DFT results

Within r2SCAN+rVV10, Al0.67Sc0.33N (wurtzite), Y content 16.7% of cation sites ((0001)-oriented film at +2% epitaxial strain, biaxial, one Al24Sc16Y8N48 special quasirandom structure, uniform switching through the hexagonal layered (h-BN-type) phase) (remark: this method missed its lab check; real films switch at far lower fields) is found to have an E_c (intrinsic, max. path slope, forward) of 12.0 MV/cm and a theoretical intrinsic coercivity from the steepest slope of the polarization-reversal path, backward of 12.2 MV/cm.
Within RPBE on r2SCAN geometries, Sb migration by the vacancy mechanism in ZrC in Fm-3m (on C's site, paired with a vacancy of C, rich limits set by the pure elements or spontaneous vacancies, ignoring other compounds) (remark: the same calculation in r2SCAN missed its lab check; diffusion in real samples may be far faster) is found to have a Zr-rich activation energy for diffusion via equilibrium vacancies of 2.93 eV and a C-rich activation energy for diffusion via equilibrium vacancies of 3.81 eV.
the reaction Mo((CH3)3CN)2(N(CH3)2)2* → Mo(CH3C(CH2)(CH3)N)((CH3)3CN)(N(CH3)2)2* + H* on Si-terminated tetragonal MoSi2(112) precovered with 4.8 CH3 per nm² (surface cell area 1.65 nm²) was studied in harmonic transition-state theory on optB88-vdW//rev-vdW-DF2 (remark: the same calculation in rev-vdW-DF2 missed its lab check on clean surfaces' barriers; the surface itself rearranges; the layer rearranges into a higher form than its reference, and a lower one may exist; may be too fast, as any rise to the separated fragments isn't counted), where its log10 k_f(200 °C) in s⁻¹ equals -20.6, its log10 k_f(300 °C) in s⁻¹ equals -15.8, its log10 k_f(400 °C) in s⁻¹ equals -12.4 and its log10 of the reactive uptake coefficient at 300 °C, excluding site blocking by the layer equals -27.5.
a free-standing (100) film of 8 cation layers cut from tetragonal (P42/nmc) Hf0.5Zr0.5O2 (indexed on a 3.6 × 3.6 × 5.2 Å cell, Hf and Zr in alternate planes, with 1 × (O replaced by NH) on each face per 37 Å² cell) was studied in HSE06 on r2SCAN+rVV10 geometries (remark: not checked against measurements; the bare film is only metastable; it may have no barrier to the lower form; sensitive to the arrangement of H; only metastable), where its ionisation potential shift relative to the clean slab (measured from the bulk valence band maximum, averaged over the two faces) equals -0.71 eV.
Within r²SCAN, an O atom (bonded to 1 In and 3 Zn; 2.76 Å from the defect) at an O vacancy holding one H (charge -1; as H on metal; the missing O was bonded to 1 Ga and 3 Zn; nearest metals Zn at 1.9 Å, Zn at 2.0 Å, Ga at 2.1 Å, Zn at 2.7 Å and Ga at 2.8 Å) in amorphous mixed oxide of indium, gallium and zinc in the atomic proportions 1:3:6 (remark: not checked against measurements; a learned potential made the glass; metals trap two of the electrons, and in HSE06 such forms are almost never as stable as charge +1; without the cell's charged background, about 0.2 eV higher per unit of positive charge; with the core hole its sign may differ) is found to have an initial-state oxygen 1s core-electron binding energy minus its mean value in the film without defects of 0.55 eV and an initial-state oxygen 1s core-electron binding energy minus that of the same atom without the defect of 0.24 eV.
A C atom (bonded to 3 H and O) of intact adsorbed MeOH on clean amorphous HfO2 (areal coverage of 0.84 per square nanometer) was studied in HSE06 ΔSCF on r2SCAN+rVV10 geometries (remark: not checked against measurements; one small patch, and a learned potential made the glass; at best metastable, as a reacted form is lower), where its shift in carbon 1s binding energy from that of C bonded to 3 H and O in methanol vapor equals -0.31 eV.
Within r2SCAN+rVV10, the reaction NH2* + H2O2 → OOH* + NH3 (surface group's replacement) on β-Si3N4(0001) with NH2 at 6.0 × 10¹⁴ cm⁻² and NH at 6.0 × 10¹⁴ cm⁻² (1.50 nm² supercell) is found to have a ZPE correction to the pre-reaction adsorption energy of 0.08 eV and a vibrational zero-point energy of the separated products relative to the separated reactants of -0.04 eV.
The ligand transfer Cl* + HCOOH → HCOO* + HCl, which hands HCOO to a top Ga atom (originally bonded to 3 N and 2 Cl) on GaN(0001), with three Cl for every four top Ga atoms (1.05 nm² cell) was studied in rev-vdW-DF2//r2SCAN+rVV10 (remark: r2SCAN+rVV10 missed its lab check on barriers; a higher saddle may lie on the way; the polar slab has an unscreened field), where its intrinsic barrier from the adsorbed state equals 1.16 eV and its E_TS − E_separated reactants equals 0.71 eV.
The reaction Nb-O + H2 → Nb-H + H-O of one molecule with one Nb-O bond in non-crystalline Nb2O5 (attack at Nb 5-fold coordinated by O, leaving O 2-fold coordinated by Nb with a 99° bond angle, one 1.88 Å bond chosen for low TS and product energies) was studied in r2SCAN+rVV10 (remark: a learned potential made the glass; reducing the cations instead may be far more favourable; the attacked bond doesn't fully break), where its calculated supercell bandgap at the Γ point in the transition state equals 3.07 eV and its calculated band gap E_g of the simulation cell (Γ point, product) equals 3.08 eV.
Within PBE0-D3(BJ)/SMD//B3LYP-D4 with no outer waters, the aqueous conversion of [CeCl2(OH)(H2O)4]⁺ (pentagonal bipyramidal, singlet) to [CeCl2(OH)(H2O)5]⁺ (dodecahedral, singlet) (stoichiometry completed with H₂O(l)) (remark: not checked against measurements) is found to have a standard ΔG at 25 °C of 13.8 kJ mol⁻¹.
A Zn atom (bonded to 4 O at 1.91 to 2.11 Å) in amorphous Ga-Zn oxide (Ga:Zn = 1:1) (defect-free, quenched sample 4) was studied in r²SCAN (remark: such values missed their lab check; a learned potential made the glass), where its ⁶⁷Zn C_Q equals -31.0 MHz and its EFG tensor asymmetry equals 0.39.
Within TASK on r2SCAN geometries, Ga-doped MgZnO2 (Pmc2₁), 6.25% Ga_Zn, 1.3×10²¹ cm⁻³ (ordered alloy, neutral dopants in a periodic supercell, undoped r2SCAN lattice parameters, without SOC) (remark: not checked against measurements) is found to have a band velocity at the Fermi surface normalized to the undoped band's (corrected for the dopant array's band folding) of 1.01, an unfolded spectral weight at the Fermi level of 97 %, a fraction of the band's weight on gallium at the Fermi surface of 5.0 % and a fraction of the band on the replaced host atom prior to doping, at the Fermi surface of 2.1 %.
Within HSE06 on r2SCAN geometries, an O atom (bonded to 1 In, 1 Ga and 1 Zn; 3.40 Å from the defect) at an O vacancy (charge 0; the missing O was bonded to 1 In and 2 Ga; nearest metals Ga at 1.3 Å, In at 1.9 Å, Ga at 2.0 Å, Zn at 3.3 Å and Ga at 3.4 Å) in amorphous In-Ga-Zn oxide (In:Ga:Zn = 1:4:1) (remark: such values missed their lab check; a learned potential made the glass) is found to have a ¹⁷O QCC (C_Q) of 5.41 MHz.
Within r2SCAN+rVV10, a neutral S atom on Si's site in clean Si(001)-2×1 covered by a two-atomic-layer Ge overlayer (2.36 nm² surface cell) (remark: this method missed its lab check; may include the trapping of the dopant's carrier) is found to have an energy of the atom in the third layer between the dimer rows relative to the ninth layer of -0.57 eV, a third-layer segregation energy under a dimer row, referenced to the ninth layer, negative if favourable of -1.39 eV and a layer-9-to-layer-4 segregation energy, inter-row position, negative values favour segregation of -0.21 eV.
Within PBEsol on rescaled r2SCAN geometries, Si2V in P6_222, hexagonal (remark: not checked against measurements) is found to have a bulk ballistic conductance per unit area along [11-2-3] at room temperature of 0.469 ×10¹⁵ S/m².
Within LAK on r2SCAN geometries, an O atom (bonded to 4 In; 3.55 Å from the defect) at an O vacancy (charge +2; the missing O was bonded to 4 In; nearest metals In at 2.1 Å, In at 2.2 Å, In at 2.4 Å, In at 2.6 Å and In at 3.5 Å) in amorphous ternary oxide containing indium and gallium in a mole ratio of 3 to 1 (remark: such values missed their lab check; a learned potential made the glass; the structure isn't a minimum in HSE06) is found to have a ¹⁷O QCC (C_Q) of -1.75 MHz.
The Ga_{Al}–V_{O} complex in alpha-Al2O3 (net magnetization 1 μB (q = -1), 0 μB (q = -2)) was studied in HISS + one-dimensional multiphonon theory with HSE06 coupling (remark: depends on where the coupling is taken; such values missed their lab check badly, and real capture can be far faster), where its direct nonradiative multiphonon electron capture cross section at room temperature, initial charge state -1 equals 1.5e-16 cm².
Within PBE0-D3(BJ)/SMD//B3LYP-D4, the reaction of SiH3-SiH3 with H2O in water breaking the Si-Si bond (Si cluster model) (no extra explicit waters, [etchant] = 1 mol/L, direct path with no adduct formed) (remark: this method missed its lab check) is found to have a Gibbs free energy barrier at 25 °C (largest rise from the reactants or any preceding minimum) of 174.6 kJ mol⁻¹ and a log₁₀(k_TST/s⁻¹) per bond (pure H₂O, 25 °C) of -17.8.
Within r2SCAN+rVV10, a ferroelectric o-phase (Pca21) Hf0.5Zr0.5O2 (111) layer between two grounded Ru (0001) contacts (6 cation planes thick, ordered alloy, hcp Ru strained to fit the film, abrupt single-domain model, polarization counted from cubic fluorite, polarized from bottom to top, with one O vacancy just under cation plane 2 from the bottom (by its place in the cubic fluorite), on a site that is threefold in the bulk, one per 45 Å², neutral cell) (remark: not checked against measurements; the defect may be spread over several sites) is found to have an excess Bader electron count due to the defect, summed over the bottom electrode's own atoms of 0.88 and a defect-to-top-electrode electron transfer (Bader, electrode atoms only) of 0.02.
The reaction In* + 3 F* + 3 CH3SH(g) → In vacancy + In(SCH3)3(g) + 3 HF(g) at a top In atom (originally bonded to 6 F) on (01-12) facet of InF3 (1.17 nm² surface cell) was studied in rev-vdW-DF2//r2SCAN+rVV10 (remark: r2SCAN+rVV10 missed its lab check on which materials etch), where its ΔE_overall per atom removed equals 3.26 eV.
A self-supporting film (orientation (001), thickness 1.29 nm) of Pt2Si in I4/mmm, tetragonal (9-atomic-layer slab with two Si-terminated surfaces) was studied in r²SCAN (remark: not checked against measurements), where its energy ΔE above the bulk crystal at T = 0 K with diamond-phase Si as the reservoir for atoms in excess of stoichiometry equals 0.167 eV/atom and its surface energy per nominal area at 0 K (excess atoms referenced to diamond-cubic Si) equals 1.11 J/m².
The Ca_{Y}–Ca_{Y} complex in cubic O3Y2 (charge state -1, total spin 1/2, Y sites with CN = 6 (avg. Y–O 2.28 Å) and CN = 6 (avg. 2.28 Å), point group ≈ C1) was studied in DD-PBE0 on HSE06 geometries (remark: this charge is never the stable one), where its combined contribution of all calcium atoms to the net spin magnetisation equals 0.00 electrons, its combined contribution of all oxygen atoms to the net spin magnetisation equals 1.02 electrons and its combined contribution of all yttrium atoms to the net spin magnetisation equals -0.02 electrons.
The reaction GeH3* + H* → GeH2* + H2(g) (elimination from an adsorbed fragment; the group's H leaves with the other site's H) at the two atoms of one dimer (Ge-GeH3 and Ge-H) on otherwise H-saturated Si(001)(2×1) (2.36 nm² surface cell) was studied in rev-vdW-DF2//r2SCAN+rVV10 (remark: not checked against measurements; the path's product lies well above the lowest), where its reverse activation barrier measured from the adsorbed final state equals 0.04 eV.
The reaction GaCl3(g) → GaCl2* + Cl* (dissociative adsorption; GaCl2 goes to the P atom and Cl to the In atom) at two bonded surface atoms (bare In and bare P) on bare InP(110) (1.47 nm² surface cell) was studied in r2SCAN+rVV10 (remark: this method missed its lab check on barriers), where its forward reaction barrier from the adsorbed state equals 0.89 eV, its E_TS − E(separated reactants) equals -1.65 eV and its E_a,rev equals 0.26 eV.
Within RPBE//rev-vdW-DF2, CF3C(O)2CC(CF3)O(a) → CF3C(O)CC(CF3)O(a) + O(a) on the Ir(100) facet is found to have an activation barrier relative to the adsorbed reactant of 0.21 eV.
Within HSE, the Al_{Si}–Cl_{C} complex in 4H-CSi (4H polytype, charge -1, spin 1/2, on the hexagonal site of C and the quasi-cubic site of Si, about C1 symmetry, nucleus: Si with 4 C at 1.88 to 1.90 Å, 2.65 Å from the atom with the most spin) (remark: rough, as it's sensitive to the k-mesh; the isotropic part lacks core polarization) is found to have an isotropic hyperfine interaction with the ²⁹Si nucleus of -27.9 MHz and an A_dip(²⁹Si) (A∥ = A_iso + 2A_dip) of -1.24 MHz.
An O atom (bonded to 1 In and 3 Zn; 3.55 Å from the defect) at an O vacancy (charge +2; the missing O was bonded to 1 In, 1 Ga and 2 Zn; nearest metals Zn at 2.1 Å, Zn at 2.3 Å, In at 2.4 Å, Ga at 2.4 Å and Zn at 3.3 Å) in amorphous mixed oxide of indium, gallium and zinc in the atomic proportions 2:1:3 was studied in r²SCAN (remark: such values missed their lab check; a learned potential made the glass), where its ¹⁷O QCC (C_Q) equals -3.20 MHz and its EFG tensor asymmetry equals 0.31.
an extra Sb atom in organosilicate glass (SiCOH) with one methyl group to three Si (charge -1, Fermi level at mid-gap, mean over cells' lowest sites) was studied in r2SCAN+rVV10 on r2SCAN geometries (remark: not checked against measurements; the glass is a bond-switching model), where its dissolution energy relative to bulk Sb equals 3.72 eV and its solution energy (atomic Sb reference) equals 0.93 eV.
Within r2SCAN+rVV10, a shorted MFM stack of CoAl(110)/o-ZrO2(001) (Pca21)/CoAl(110) (8 cation planes thick, CsCl-type CoAl strained to fit the film, abrupt single-domain model, polarization counted from cubic fluorite, polarized from bottom to top, with one O moved from the film's outermost layer into the electrode at the bottom interface, one per 80 Å², neutral cell, planes counted from the interface that the polarization points away from) (remark: not checked against measurements; the electrode is strained by up to 6.5%) is found to have a defect-induced band shift in cation layer 7 with respect to the Fermi level of -0.01 eV and a defect-induced band shift in cation layer 8 with respect to the Fermi level of 0.00 eV.
Within rev-vdW-DF2, the reaction Pt(CH3)3(Cp)* → Pt(cyclo[CCHCHCHCH])(CH3)3* + H* on Si-terminated PtSi(011) (axes b < a < c) precovered with 17.7 Pt per nm² (1.58 nm² cell) (remark: this method missed its lab check on clean surfaces' barriers; the surface itself rearranges) is found to have an energy of the activated complex relative to the reactant in the gas phase of -0.93 eV.
A C atom (bonded to N and 3 C; one of 2 alike) of intact adsorbed SiH2(NHtBu)2 on clean Cu(111) surface (areal coverage of 0.67 per square nanometer) was studied in r2SCAN on r2SCAN+rVV10 geometries (remark: a charge-transfer final state, so the main line may lie higher), where its Bader charge on C in the core-hole state, including the charge of the hole equals -0.68 e and its extra electrons in the adsorbate's Bader volumes with the core hole relative to the ground state (overestimate of charge transfer) equals 0.45.
An O atom (bonded to 2 Ga and 1 Zn; 3.72 Å from the defect) at interstitial H (charge +1; as a hydroxyl; nearest metals Ga at 2.4 Å, Zn at 2.6 Å, In at 3.0 Å, Ga at 3.1 Å and Zn at 3.3 Å) in amorphous mixed oxide of indium, gallium and zinc in the atomic proportions 1:3:2 was studied in r²SCAN (remark: not checked against measurements; a learned potential made the glass; without the cell's charged background, about 0.2 eV higher per unit of positive charge; with the core hole its sign may differ), where its initial-state oxygen 1s core-electron binding energy minus its mean value in the film without defects equals 0.32 eV and its initial-state oxygen 1s core-electron binding energy minus that of the same atom without the defect equals 0.10 eV.